Calculated properties

Calculations on a Sn atom (in C4H12N2Sn; bonded to 2 N, and to 2 O of the surface) of the adsorbed product of the step O-H* + O-Sn(NMe2)3* → (O)2Sn(NMe2)2* + HNMe2 (earlier: Sn(NMe2)4 binds at O-H and loses NMe2 as HNMe2) on am-SiO2 with a surface OH concentration of 4.1 per nm² (areal coverage of 0.69 per square nanometer) with PBEsol ΔSCF on r²SCAN+rVV10 geometries (remark: not checked against measurements; one small patch, and a learned potential made the glass; the surface is metastable, as it has a lower form; the product may have lower forms) yield a core-level Sn 3d5/2 binding-energy shift (relative to Sn bonded to 4 N in gaseous Sn(NMe2)4) of 1.68 eV.
With r2SCAN, we obtain for a Ga atom (bonded to 4 O; 3.11 Å from the defect) at interstitial H (charge -1; as H on metal; nearest metals Ga at 1.6 Å, Zn at 1.8 Å, Zn at 2.9 Å, Ga at 3.1 Å and Zn at 3.5 Å) in amorphous InGaZnO4 (remark: such values missed their lab check; a learned potential made the glass; usually not the lowest form at this charge; includes a lasting rearrangement of the glass) a ⁷¹Ga quadrupole coupling C_Q (eQV_zz/h) of 26.9 MHz and an asymmetry ηQ of the quadrupole coupling tensor of 0.29.
With LDA, we obtain for Hf0.5Zr0.5O2:La,Ta (6.25 and 6.25 cat%, respectively) in the monoclinic P21/c phase (Hf14Zr14La2Ta2O64 SQS supercell, one configuration, matched to the polar phase's (001) plane at 0% biaxial strain, own lowest-energy orientation) (remark: not checked against measurements) a minimum pseudocubic lattice parameter of 5.035 Å, an intermediate edge length of the pseudocubic cell of 5.216 Å and a long-axis lattice parameter of the pseudocubic cell of 5.239 Å.
With optB88-vdW//rev-vdW-DF2, we obtain for the reaction BCl* + H* → HCl* + B* on W(110) (remark: not checked against measurements) a reaction energy with each species adsorbed separately of 1.81 eV.
With RPBE//rev-vdW-DF2, we obtain for the reaction CH3NH* → CH3* + NH* on Ni-terminated δ-Ni2Si(100) (axes b < a < c) an activation energy from the adsorbed reactant of 1.80 eV.
With ωB97M-V//ωB97X-D3(BJ), we obtain for cleavage of the Ru(CO)–F bond in gas-phase RuF(CO) (remark: not checked against measurements) a bond strength (BDE, 0 K) of 4.32 eV.
Calculations on a Ga atom (bonded to 4 O at 1.84 to 1.93 Å) in a-In–Ga–Zn–O with cation ratio In:Ga:Zn = 1:3:6 (quenched sample no. 3, free of defects) with HSE06 on r²SCAN geometries (remark: such values missed their lab check; a learned potential made the glass) yield a ⁷¹Ga quadrupole coupling C_Q (eQV_zz/h) of 18.9 MHz.
Calculations on the reaction MoCl5 → MoCl4* + Cl* on clean TiN(100) (slab cell with a surface area of 1.16 nm²) with RPBE//r²SCAN+rVV10 (remark: not checked against measurements) yield a reaction energy from the separated reactants to the adsorbed products of -3.97 eV.